Simulation summary

Formula, Symmetry, System, Method, Remark, Result
Sr2ZnBiP, P21/m, Fe on Zn's site, r2SCAN+rVV10 with HSE06 band edges, -, (-1/0) level relative to the valence band maximum 0.65 eV; (-1/0) level's depth below the conduction band minimum 0.18 eV
Ba₅Bi₂O₁₀, Cc, "N dopant on an O site (N(O)), 4a (0.32, 0.07, 0.13)", r2SCAN with HSE06 band edges, -, (0/+1) level relative to the valence band maximum 1.31 eV; (0/+1) level's depth below the conduction band minimum 1.47 eV; (-1/0) level relative to the valence band maximum 1.57 eV; (-1/0) level's depth below the conduction band minimum 1.21 eV
wurtzite GaN, P63mc, As on N's site next to Mg on Ga's site, HSE, As_N–Mg_Ga can rearrange into a lower defect, (-1/0) level relative to the valence band maximum 1.31 eV; (-1/0) level's depth below the conduction band minimum 1.89 eV
cotunnite-type CaH2, Pnma, Li on Ca's site, HSE, -, (-1/+1) level relative to the valence band maximum 1.69 eV; (-1/+1) level's depth below the conduction band minimum 2.36 eV
Ba₂Cd₂Cu₂S₅, C2/m, K dopant on a Ba site (K(Ba)), r2SCAN with HSE06 band edges, further charges may be stable, (-1/0) level relative to the valence band maximum 0.32 eV; (-1/0) level's depth below the conduction band minimum 1.87 eV
h-boron nitride, -, P dopant on a N site (P(N)), r2SCAN+rVV10 with HSE06 band edges, -, (0/+1) level relative to the valence band maximum 0.71 eV; (0/+1) level's depth below the conduction band minimum 4.80 eV; (-1/0) level relative to the valence band maximum 4.86 eV; (-1/0) level's depth below the conduction band minimum 0.66 eV; (-2/-1) level relative to the valence band maximum 5.47 eV; (-2/-1) level's depth below the conduction band minimum 0.05 eV
Ga₂P₄Sr₃, C2/c, "Ga-on-P antisite defect (Ga(P)), Wyckoff position 8f (0.12, 0.32, 0.02)", DD-RSH-CAM, -, (-2/-1) level relative to the valence band maximum 1.53 eV; (-2/-1) level's depth below the conduction band minimum 0.41 eV
PrInO3, Pnma, Sn on In's site, HSE, further charges may be stable; 4f levels left out, (0/+1) level relative to the valence band maximum 4.19 eV; (0/+1) level's depth below the conduction band minimum 0.01 eV
calcium thiocyanate, C2/c, O dopant on a N site (O(N)), HSE, -, (-1/+1) level relative to the valence band maximum 2.23 eV; (-1/+1) level's depth below the conduction band minimum 2.37 eV; (-2/-1) level relative to the valence band maximum 4.09 eV; (-2/-1) level's depth below the conduction band minimum 0.51 eV
AsGe₂P₃Zn₂, C2, As vacancy (V(As)), HSE, -, (-1/0) level relative to the valence band maximum 0.64 eV; (-1/0) level's depth below the conduction band minimum 1.16 eV
La3CuSiS7, P63, Cu vacancy, r2SCAN with HSE06 band edges, further charges may be stable, (-1/0) level relative to the valence band maximum 0.42 eV; (-1/0) level's depth below the conduction band minimum 2.25 eV
orthorhombic magnesium silicon nitride, Pna2₁, "C dopant on a N site (C(N)), 4a (0.11, 0.16, 0.42)", r2SCAN with HSE06 band edges, -, (0/+1) level relative to the valence band maximum 0.87 eV; (0/+1) level's depth below the conduction band minimum 4.66 eV; (-1/0) level relative to the valence band maximum 2.09 eV; (-1/0) level's depth below the conduction band minimum 3.44 eV
As₄Sr₃, Fdd2, "Te dopant on an As site (Te(As)), 16b position, fractional coordinates 0.09, 0.33, 0.48", r2SCAN+rVV10 with HSE06 band edges, -, (0/+1) level relative to the valence band maximum 0.53 eV; (0/+1) level's depth below the conduction band minimum 0.61 eV; (-1/0) level relative to the valence band maximum 0.80 eV; (-1/0) level's depth below the conduction band minimum 0.34 eV
SrBi2O6, P-31m, O vacancy, r2SCAN with HSE06 band edges, -, (+1/+2) level relative to the valence band maximum 1.65 eV; (+1/+2) level's depth below the conduction band minimum 1.12 eV; (0/+1) level relative to the valence band maximum 2.08 eV; (0/+1) level's depth below the conduction band minimum 0.69 eV
AgCuGaInTe₄, I-4, Si dopant on a Ga site (Si(Ga)), HSE, -, (0/+1) level relative to the valence band maximum 1.10 eV; (0/+1) level's depth below the conduction band minimum 0.00 eV
monoclinic hafnia, -, defect pair of a N dopant on an O site and interstitial F (N(O)–Fᵢ), PBE0, N_O–F_i(+4) can rearrange into a lower defect; the host may rearrange around N_O–F_i(+4); N_O–F_i(+3) can rearrange into a lower defect; the host may rearrange around N_O–F_i(+3); N_O–F_i can rearrange into a lower defect, (+3/+4) level relative to the valence band maximum 1.38 eV